Q: What does SevenNet-l3i5 (machine-learned potential) give for InGaNAs (space group Pm)?
A: The incompressibility is 68 GPa.

Measurements on bulk PbF2 (CaF2 type, Fm-3m) find a band gap of 5.0 eV (approximate).
Task: estimate the hybrid DFT (HSE06) result for the (001) facet of cotunnite lead(II) fluoride (11.5 Å thick film).
Answer: calculated lowest direct bandgap 5.842 eV

Q: What does DFT (PBEsol) give for Al₅GaP₃As₃ (space group Cm)?
A: The mh* (harmonic average over directions) is 0.271 m_0, the Voigt–Reuss–Hill shear modulus is 43.30 GPa, the E_Hill is 109.8 GPa, the frequency of the highest optical mode at Γ in the computed cell is 418.4 cm^-1, the formation energy referenced to the R3m phases of Al₂PAs and Ga₂PAs is 4.709 meV atom⁻¹ and the isotropic Poisson ratio (VRH) is 0.267.

Q: What does DFT (PBE) give for RuAl2 (space group I4/mmm)?
A: The E_form is -0.65 eV/atom.